## Hf<sub>2</sub>ZrCo<sub>9</sub> (space group C2/m), neutral Co monovacancy (V<sub>Co</sub>) (site 3 of 3), 36-atom cell, from the pure elements
r2SCAN results
remark: doubtful
defect formation energy: 1.79 eV

## ordered Hf<sub>0.75</sub>Ti<sub>0.25</sub>O<sub>2</sub> (space group P-43m), neutral O self-interstitial (O<sub>i</sub>), 24-atom cell, from the pure elements
SevenNet-0 (machine-learned potential) results
defect formation energy: 2.51 eV